With DFT (r2SCAN), we obtain for yttrium at the lanthanum position in LaScZn2 in P4/mmm (substituted fraction x = 1/8) a length of lattice vector a of 3.487 Å, a lattice constant c of 7.211 Å, a doped-site bond distance d_avg, averaged over the 14 nearest neighbours of 3.359 Å and a ΔV/V (per-atom volumes) of -0.882 %.

Calculations on lanthanum at the calcium position in Sr2CaTaO6 in P21/c (substituted fraction x = 1/4) with DFT (r2SCAN) yield a length of lattice vector a of 5.832 Å, a b of 5.998 Å, a lattice constant c of 10.13 Å, a doped-site bond distance d_avg, averaged over the 6 nearest neighbours of 2.361 Å and a ΔV/V (per-atom volumes) of 1.219 %.